With DFT-r2SCAN, we obtain for Sr3Ni4As4 (Immm) an imaginary dielectric function ε2 (interband only) at 0.5 eV of 42, an imaginary dielectric function ε2 (interband only) at 0.75 eV of 24, an imaginary dielectric function ε2 (interband only) at 1 eV of 16, an imaginary dielectric function ε2 (interband only) at 1.25 eV of 15, an imaginary dielectric function ε2 (interband only) at 1.5 eV of 15 and an imaginary dielectric function ε2 (interband only) at 2 eV of 8.9.